First-principles data

At the ωB97X-D3(BJ) level, the gas-phase oxidative addition Rh(C2H4)Cp + SiH2Cl2 → Rh(SiH2Cl)(C2H4)CpCl shows a Si-Cl distance (broken bond, in the product) of 2.69 Å, a Si-Cl Mayer bond order (broken bond, in the product) of 0.22, a Rh-Si distance (new bond in the product) of 2.31 Å, a Rh-Si Mayer bond order (new bond in the product) of 0.79, a Rh-Cl distance (new bond in the product) of 2.34 Å and a Rh-Cl Mayer bond order (new bond in the product) of 0.76.
At the B2GP-PLYP-D3(BJ)//ωB97X-D3(BJ) level, SnH2(OH2) → SnH2 + H2O (gas phase) (remark: not checked against measurements) shows a bond dissociation energy at 0 K of 0.46 eV.
At the r²SCAN level, boron nitride in F-43m (under [111] uniaxial tensile stress) shows a distance between the B-N neighbours that the load stretches most (at 0% tensile strain) of 1.563 Å, a distance between the B-N neighbours that the load stretches most (at 1% tensile strain) of 1.579 Å, a distance between the B-N neighbours that the load stretches most (at 2.5% tensile strain) of 1.605 Å, a distance between the B-N neighbours that the load stretches most (at 5% tensile strain) of 1.653 Å, a distance between the B-N neighbours that the load stretches most (at 7.5% tensile strain) of 1.712 Å and a distance between the B-N neighbours that the load stretches most (at 8.8% tensile strain) of 1.751 Å.
At the r²SCAN level, O-site F in amorphous In-Zn mixed oxide ([In]:[Zn] = 1:5) (in place of an O atom that was bonded to four Zn atoms at 1.93, 1.99, 2.04 and 2.07 Å) (remark: a learned potential made the glass; not checked against measurements; one site in one model; in a larger cell the conduction band may take its electrons) shows a transition level below conduction band (+1/-1) of -1.26 eV.
According to DD-PBE0, an interstitial O2 molecule in amorphous Ga-Zn oxide (Ga:Zn = 1:5) (at a site beside a void where it rests at charge 0 as a triplet O2 molecule, with O bonded to no metal, and O bonded to Zn at 2.38 Å) (remark: a learned potential made the glass; not checked against measurements, and a related check on crystals missed; one site in one model; includes a lasting rearrangement of the glass) has a transition level below conduction band (0/-2) of 1.42 eV and a transition level below conduction band (-1/-2) of 1.14 eV.
At the r2SCAN+rVV10 level, a free-standing (100) film of 8 cation layers cut from non-polar orthorhombic (Pbcn) Hf0.5Zr0.5O2 (indexed on a 4.9 × 5.7 × 5.2 Å cell, Hf and Zr in alternate planes, bare) (remark: not checked against measurements) shows a surface energy (mean of both faces) of 2.26 J/m2, an energy relative to the bulk monoclinic (P21/c) phase of 654.2 meV per cation, an energy of the crystal that it was cut from relative to the bulk monoclinic (P21/c) phase of 131.9 meV per cation and a magnitude of the difference between its faces' vacuum levels of 0.00 eV.
At the RPBE on PBEsol geometries level, Ag on Pt's site at the 1/2⟨110⟩ 60° dislocation in Pt in Fm-3m (Burgers vector 1/2⟨110⟩, line along ⟨110⟩, glide plane (111), one defect per 8.3 Å of line) (remark: the same calculation in r2SCAN missed its lab check in other metals) shows a binding energy to the dislocation (positive if they attract) of 0.24 eV.
At the a mean-field microkinetic model on RPBE//rev-vdW-DF2 (worse than guessing on published processes) level, thermal ALD of NiAl on Al/Ni-terminated NiAl(110) from Ni(CH2CHCH2)Cp, then AlI3, then H2 (doses: 10 Pa for 2 s then 100 Pa for 10 s then 100 Pa for 10 s, with 5 s purges) (remark: this model missed its lab check; the model has no sink for the precursor's carbon, so any that stays limits growth; no growth of NiAl; that may be false, as this functional puts deposition too far uphill) shows a net Al growth per cycle (100 °C) of 0.00 atoms/nm², a net Ni growth per cycle (100 °C) of 0.00 atoms/nm², a net Al growth per cycle (200 °C) of 0.00 atoms/nm², a net Ni growth per cycle (200 °C) of 0.00 atoms/nm², a net Al growth per cycle (300 °C) of 0.00 atoms/nm² and a net Ni growth per cycle (300 °C) of 0.00 atoms/nm².